Computed values

Task: estimate the RPBE ΔSCF on r2SCAN+rVV10 geometries result for a surface Ru atom (bonded to 9 Ru, and to 2 C of the adsorbate; 0.1 Å above the adsorbate-free surface's top heavy atom; one of 2 alike) beside reacted thiophene (rearranged) on clean Ru(0001) (0.99 nm⁻² coverage) (remark: its lab check passed, but had no case like this; other products may be lower).
Answer: Ru 3d5/2 XPS peak position on a Fermi-referenced binding-energy scale calibrated with one measured line 279.69 eV and Ru 3d5/2 binding energy shift relative to the substrate peak -0.30 eV

Q: What does PBEsol ΔSCF on r2SCAN+rVV10 geometries give for a surface Ru atom (bonded to 6 Al and 4 Ru, and to Al of the adsorbate; level with the adsorbate-free surface's top heavy atom) beside reacted AlMe2(OiPr) (split into C4H10AlO (on Al and Ru) and CH3 (on Ru)) on bare (110) face of RuAl (1.00 nm⁻² coverage) (remark: its lab check passed, but had no case like this; its calibration, in a metal, may not carry over; other products may be lower)?
A: The Ru 3d5/2 XPS peak position on a Fermi-referenced binding-energy scale calibrated with one measured line is 278.56 eV.